Computed values

Crystal & Case & Theory & Remark & log10 of the Eyring rate constant per bond (s⁻¹) in pure water at 80 °C & log10 of the Eyring rate constant per bond (s⁻¹) in pure water at 160 °C \\
\hline
hydrolytic cleavage of the silicon–oxygen bond of the SiO2 model compound Si(OH)F2-OSiH3 by H2O in an aqueous medium & microsolvated with 1 extra H2O, in neat H2O, associative (via adduct) & r2SCAN-D4/SMD//B3LYP-D4 & this method missed its lab check; the change with temperature is unreliable & 3.1 & 3.5 \\